DFT results

## In4PBiSb2 (R3m)
PET-OMAD-S (machine-learned potential) results
lowest zone-centre optic mode frequency (negative when imaginary): 24.97 1/cm